First-principles data

[r2SCAN ΔSCF on r2SCAN+rVV10 geometries] pristine AlN (10-10) facet, surface Al atom (bonded to 3 N, and to F of the adsorbate; 0.2 Å above the adsorbate-free surface's top heavy atom) beside reacted MoF6 (split into F4Mo (on Al and N) and 2 × F (on Al)), coverage 1.08 × 10¹⁴ cm⁻² (remark: its lab check passed, but had no case like this; other products may be lower): core-level Al 2p3/2 binding-energy shift (relative to the substrate's own line) = -0.20 eV, initial-state part of the Al 2p3/2 shift (relative to the substrate's own line) = -0.62 eV, final-state (screening) part of the Al 2p3/2 shift (relative to the substrate's own line) = 0.42 eV
[PBEsol ΔSCF on r2SCAN+rVV10 geometries] hydroxylated α-Al2O3(1-102) surface with 4.1 terminal and 4.1 bridging OH groups per nm², surface Al atom (bonded to 5 O, and to O of the adsorbate; 1.7 Å below the adsorbate-free surface's top heavy atom) beside intact adsorbed acetic acid, coverage 0.82 × 10¹⁴ cm⁻² (remark: a bond of the surface opens): core-level Al 2p3/2 binding-energy shift (relative to the substrate's own line) = -0.03 eV